We ran GGA-PBEsol on spinel CdAl2O4 (Fd-3m) (-1.6% uniaxial strain along [001]) (remark: doubtful) and found that its directional harmonic mean hole mass ⟨1/m_h*⟩⁻¹ is 0.726 mₑ. When ordered Cd0.5Zn0.5Te (R3m) is calculated with Stillinger-Weber (force field) (remark: without LO-TO splitting), the top zone-centre optical mode is 265 1/cm. When VNbO4 (Cmmm) is calculated with GGA-PBEsol, the magnetization M is 0.30 Bohr magnetons per atom. We ran GGA-PBE on KLaSn2O6 (P4/mmm) and found that its bulk modulus B is 141 GPa. When BaSrLaRuO6 (R3) is calculated with WC, the magnetization M is 0.30 Bohr magnetons per atom. We ran GGA-PBEsol on V3Pb (P63/mmc) (remark: without LO-TO splitting) and found that its top zone-centre optical mode is 277 1/cm. When ZrS2 (P21/c) (+1.6% biaxial strain in the (010) plane) is calculated with PBE0@PBE, the calculated energy gap is 2.38 eV. When unstrained ZrS2 (C6, P-3m1) is measured, the band gap is 1.68 eV (indirect). We ran r²SCAN on LaZrNO2 (Pmma) (remark: doubtful) and found that its directional harmonic mean hole mass ⟨1/m_h*⟩⁻¹ is 0.667 mₑ. When Mo7CrN8 (P3m1) (+2.4% biaxial strain in the (0001) plane) is calculated with SevenNet-l3i5 (machine-learned potential), the energy relative to the unstrained structure is 14.67 meV per atom and the average in-plane stress (σ_xx + σ_yy)/2 (tensile > 0) is 9.451 GPa. We ran r²SCAN on ScLuO3 (P3m1) and found that its average electron effective mass is 0.99 mₑ. When Sc2Fe2Sn (P4/mbm) is calculated with GGA-PBE, the highest spin moment of any atom is 2.110 μB. When ordered Mg0.75Zn0.25Te (Cmmm) (+1.5% uniaxial strain along [001]) is calculated with PET-OMAD-S (machine-learned potential), the cell volume per atom is 25.1 Å3/atom. When InGaSn2O6 (R3) is calculated with SevenNet-0 (machine-learned potential), the Voigt–Reuss–Hill shear modulus is 45.38 GPa, the modulus of elasticity (Hill average) is 122.8 GPa, the elastic modulus C11 is 219.1 GPa, the elastic modulus C12 is 129.9 GPa, the elastic modulus C13 is 99.79 GPa and the elastic modulus C33 is 177.3 GPa. We ran rev-vdW-DF2 on ordered W0.5Mo0.5Te2 (P-6m2) and found that its Voigt–Reuss–Hill shear modulus is 32.18 GPa, its modulus of elasticity (Hill average) is 76.26 GPa, its elastic modulus C11 is 130.5 GPa, its elastic modulus C12 is 28.75 GPa and its elastic modulus C13 is 11.84 GPa. We ran r²SCAN on a sheet of CrMoO6 (+1% biaxial strain in its plane) and found that its avg. NN distance r_NN is 1.704 Å, its height difference Δz between the highest and lowest atoms is 5.969 Å, its shortest Cr–neighbor distance in the first coordination shell is 1.578 Å and its maximum distance from Cr to its first-shell neighbors is 1.597 Å. When ordered Cs0.5Na0.5I (P-3m1) (on the lattice of CsInI2) is calculated with GGA-PBE, the avg. NN distance r_NN is 3.629 Å and the mean distance between the sodium site and the 6 closest atoms is 3.514 Å.